{"formula": "amorphous SiO2 with one added Ta atom", "case": "averaged over the lowest-energy site in each cell", "xc": "DD-PBE0 on r2SCAN geometries", "remark": "not checked against measurements; a learned potential made the glass", "(+3/+2) level relative to the valence band maximum [eV]": 3.65, "(+2/+1) level relative to the valence band maximum [eV]": 4.90, "(+1/0) level relative to the valence band maximum [eV]": 6.10}
{"formula": "alpha-quartz SiO2", "sg": "P3221", "case": "F on O's site next to Sn on Si's site, net spin 0 μB at charge +1 and 1 μB at charge 0, in a metastable form at charge +1", "xc": "hybrid DFT (HSE06)", "remark": "it has rearranged away from the named sites", "(+1/0) level relative to the valence band maximum [eV]": 3.79, "(+1/0) level's depth below the conduction band minimum [eV]": 4.03}
{"formula": "extra Ni atom in densified amorphous SiO2", "case": "averaged over the lowest-energy site in each cell", "xc": "PBEsol on r2SCAN geometries", "remark": "not checked against measurements; the glass is a bond-switching model; this method may prefer other sites", "(+1/0) level relative to the valence band maximum [eV]": 3.22, "(0/-1) level relative to the valence band maximum [eV]": 4.35}
{"formula": "MgZn3Se4", "sg": "P-43m", "case": "Ir replacing Mg, atomically ordered alloy", "xc": "DD-RSH-CAM", "remark": "spin-orbit coupling matters here, and is left out; less sure for a partly filled d or f shell; a charge may not be stable", "(+3/+2) level relative to the valence band maximum [eV]": 0.07, "(+3/+2) level's depth below the conduction band minimum [eV]": 3.30}
{"formula": "HfZrO4 (HZO)", "sg": "Cmmm", "case": "Pd replacing Hf", "xc": "DD-RSH-CAM", "remark": "less sure for a partly filled d or f shell; a charge may not be stable", "(0/-1) level relative to the valence band maximum [eV]": 2.63, "(0/-1) level's depth below the conduction band minimum [eV]": 3.89, "(-1/-2) level relative to the valence band maximum [eV]": 2.70, "(-1/-2) level's depth below the conduction band minimum [eV]": 3.82}
{"formula": "Ga3AlP4", "sg": "P-43m", "case": "Re replacing Al, atomically ordered alloy", "xc": "G₀W₀@r2SCAN + r2SCAN relaxation energies", "remark": "spin-orbit coupling matters here, and is left out; less sure for a partly filled d or f shell; not converged with the cell's size; not checked against measurements", "(+1/0) level relative to the valence band maximum [eV]": 0.68, "(0/-1) level relative to the valence band maximum [eV]": 2.02}
{"formula": "β-Si3N4", "sg": "P63/m", "case": "Al on Si's site next to B on Si's site, in its lowest form at each charge", "xc": "DFT (r2SCAN)", "remark": "the pair may not be bound; not checked against measurements", "(-1/-2) level relative to the valence band maximum [eV]": 1.21, "pressure coefficient of the (-1/-2) charge transition level with respect to the valence band edge [meV/GPa]": 2, "pressure coefficient of the (-1/-2) transition level relative to the conduction band, as depth below the CBM [meV/GPa]": 12}
{"formula": "Zn on Sn's site beside a vacancy of S in free-standing monolayer 1T-SnS2", "xc": "dielectric-dependent range-separated hybrid r2SCAN", "remark": "a charge is only barely stable; such values missed their lab check", "(-1/-2) level relative to the valence band maximum [eV]": 3.47, "(-1/-2) level's depth below the conduction band minimum [eV]": 0.12, "(-1/-2) transition level referenced to vacuum [eV]": -4.56}
{"formula": "alpha-Al2O3", "sg": "R-3c", "case": "Pt on Al's site, net spin 0 μB at charge +1 and 1 μB at charge 0", "xc": "DFT (r2SCAN)", "remark": "this method missed its lab check", "(+1/0) level relative to the valence band maximum [eV]": 3.37, "(+1/0) level's depth below the conduction band minimum [eV]": 3.78}
{"formula": "wurtzite GaN", "sg": "P63mc", "case": "P on N's site next to interstitial F, net spin 0 μB at charge +3 and 1 μB at charge +2, in a metastable form at charge +2", "xc": "DD-r2SCAN", "remark": "it has rearranged away from the named sites; one charge is never the lowest (negative U)", "(+3/+2) level relative to the valence band maximum [eV]": 2.58, "(+3/+2) level's depth below the conduction band minimum [eV]": 1.11}
{"formula": "magnesium aluminate spinel", "case": "Pd interstitial defect", "xc": "DD-RSH-CAM", "remark": "a lower state may be missing; less sure for a partly filled d or f shell; the host's gap may be too wide; this method missed its lab check", "(+3/+2) level relative to the valence band maximum [eV]": 2.62, "(+3/+2) level's depth below the conduction band minimum [eV]": 6.61, "(+2/+1) level relative to the valence band maximum [eV]": 4.31, "(+2/+1) level's depth below the conduction band minimum [eV]": 4.92, "(+1/0) level relative to the valence band maximum [eV]": 5.83, "(+1/0) level's depth below the conduction band minimum [eV]": 3.40}
{"formula": "interstitial B inside the layer in free-standing monolayer 1T-PtSe2", "xc": "rev-vdW-DF2", "remark": "such values missed their lab check", "(+1/0) level relative to the valence band maximum [eV]": 0.20, "(+1/0) level's depth below the conduction band minimum [eV]": 1.10, "(+1/0) transition level referenced to vacuum [eV]": -5.66, "(0/-1) level relative to the valence band maximum [eV]": 1.11, "(0/-1) level's depth below the conduction band minimum [eV]": 0.19, "(0/-1) transition level referenced to vacuum [eV]": -4.75}
{"formula": "diamond cubic Si", "sg": "Fd-3m", "case": "S on Si's site next to Se on Si's site, net spin 1 μB at charge +1 and 0 μB at charge 0", "xc": "hybrid DFT (HSE06)", "remark": "depends on the cell's size", "(+1/0) level relative to the valence band maximum [eV]": 1.02, "(+1/0) level's depth below the conduction band minimum [eV]": 0.12}
{"formula": "bromellite (beryllium oxide)", "case": "Nb replacing Be", "xc": "hybrid DFT (HSE06)", "remark": "less sure for a partly filled d or f shell; a charge may not be stable; the host's gap may be too narrow", "(-1/-2) level relative to the valence band maximum [eV]": 8.38, "(-1/-2) level's depth below the conduction band minimum [eV]": 1.18, "(-2/-3) level relative to the valence band maximum [eV]": 8.43, "(-2/-3) level's depth below the conduction band minimum [eV]": 1.14}
{"formula": "zircon-type ZrSiO4", "case": "Mo replacing Si", "xc": "r2SCAN with HSE06 band edges", "remark": "less sure for a partly filled d or f shell; a charge may not be stable; an unsure finite-size correction; the carriers may be the host's own; the host's gap may be too narrow", "(-3/-4) level relative to the valence band maximum [eV]": 6.26, "(-3/-4) level's depth below the conduction band minimum [eV]": 0.18}
{"formula": "zinc-blende SiGe", "case": "H–Ga complex (H_i–Ga_Si), ordered compound, not a random alloy, M_tot(q = -1) = 1 μB, M_tot(q = -2) = 0 μB, q = -1 in a local, not global, energy minimum", "xc": "HISS", "remark": "one charge is never the lowest (negative U); the pair isn't bound at some charges; this method missed its lab check", "(-1/-2) level relative to the valence band maximum [eV]": 0.65, "(-1/-2) level's depth below the conduction band minimum [eV]": 0.70}